First-principles data

| Compound | Case | Method | Remark | Result |
|---|---|---|---|---|
| surface reaction Co(CO)(NO)_ads → Co(NO)_ads + CO_ads over Co(0001) | - | rev-vdW-DF2 | - | breaking Co-C bond distance at the TS 2.60 Å; transition-state imaginary-mode wavenumber with immobile slab atoms, sign dropped 39 1/cm; Q_ads^TS (Bader, net) -0.93 e; zero-point energy contribution to the forward activation barrier -0.02 eV |
| Co(CO)(NO)(ads) → Co(NO)(ads) + CO(ads) on mixed-terminated (Co/Si) CoSi2(110) | - | rev-vdW-DF2 | the surface itself rearranges; the saddle is mainly another motion than the bond's breaking | breaking Co-C bond distance at the TS 1.80 Å; transition-state imaginary-mode wavenumber with immobile slab atoms, sign dropped 81 1/cm; Q_ads^TS (Bader, net) -1.86 e; zero-point energy contribution to the forward activation barrier -0.02 eV |
| dissociation of Co(CH3N(CH3)CH2CHN(CH3)CH3)Cl2* into CoCl2* and CH3N(CH3)CH2CHN(CH3)CH3* on Al/Co-terminated CoAl(110) | - | rev-vdW-DF2 | the barrier may be far too high, as the path may not begin at the reactant's lowest pose | breaking Co-C bond distance at the TS 2.58 Å; transition-state imaginary-mode wavenumber with immobile slab atoms, sign dropped 86 1/cm; Q_ads^TS (Bader, net) -1.93 e; zero-point energy contribution to the forward activation barrier -0.12 eV |
| reaction Co(CO)* → Co* + CO* on Co/Si-terminated CoSi(100) precovered with 13.7 Si per nm² | 1.17 nm² cell | rev-vdW-DF2 | the barrier may be too high, as the path starts above the reactants' lowest state; the saddle has no imaginary mode on a rigid slab | breaking Co-C bond distance at the TS 2.56 Å; Q_ads^TS (Bader, net) -1.21 e; zero-point energy contribution to the forward activation barrier -0.05 eV |